Computed values

Fe2Co2Ni3 (Cmmm) by SevenNet-0 (machine-learned potential) => frequency of the lowest Γ-point optical mode (negative values denote imaginary frequencies) -63.78 1/cm
SrRh6Sn3Bi (P-6m2) by PET-OMAD-S (machine-learned potential) => frequency of the lowest Γ-point optical mode (negative values denote imaginary frequencies) 61.93 1/cm
WPt7 (I4/mmm) by MACE-MPA-0 (machine-learned potential) => frequency of the lowest Γ-point optical mode (negative values denote imaginary frequencies) 72.76 1/cm
BaLaPt (P4/nmm) by SOGGA => frequency of the lowest Γ-point optical mode (negative values denote imaginary frequencies) 27.46 1/cm
V7Si (I4/mmm) by MACE-MPA-0 (machine-learned potential) => frequency of the lowest Γ-point optical mode (negative values denote imaginary frequencies) 112.5 1/cm
RuCu11 (C2/m) by GGA-PBEsol => frequency of the lowest Γ-point optical mode (negative values denote imaginary frequencies) 106.3 1/cm
Li2HCl (R-3m), (0001) plane strained biaxially by +3%, remaining dimensions unchanged by GGA-PBEsol => frequency of the lowest Γ-point optical mode (negative values denote imaginary frequencies) 200.0 1/cm
BaCu2S2 (I4/mmm), under uniaxial strain of +1.5% in the [110] direction by r²SCAN (remark: doubtful: the differences between the cells may be largely numerical noise or rounding) => frequency of the lowest Γ-point optical mode (negative values denote imaginary frequencies) 67.54 1/cm
Ti5C4O (R-3m) by MACE-MPA-0 (machine-learned potential) => frequency of the lowest Γ-point optical mode (negative values denote imaginary frequencies) 119.0 1/cm
Co3Ni4 (R3) by PET-OMat-S (machine-learned potential) => frequency of the lowest Γ-point optical mode (negative values denote imaginary frequencies) 175.7 1/cm
Au2Ag3 (R-3m) by EAM (force field) => frequency of the lowest Γ-point optical mode (negative values denote imaginary frequencies) 32.25 1/cm
Ag8Tl (I4/mmm) by GGA-PBEsol => frequency of the lowest Γ-point optical mode (negative values denote imaginary frequencies) 71.38 1/cm
La2TiN2Se2 (I4/mmm) by GGA-PBEsol => frequency of the lowest Γ-point optical mode (negative values denote imaginary frequencies) -387.1 1/cm
BaMg2Ni3 (P4/mmm) by PET-OMat-S (machine-learned potential) => frequency of the lowest Γ-point optical mode (negative values denote imaginary frequencies) 51.91 1/cm
GaAs3Sb4Se4Te8 (Pm) by PET-OMAD-S+D3(BJ) (machine-learned potential) => frequency of the lowest Γ-point optical mode (negative values denote imaginary frequencies) 31.23 1/cm
HfMo6P4 (P-6m2) by GGA-PBEsol => frequency of the lowest Γ-point optical mode (negative values denote imaginary frequencies) 52.51 1/cm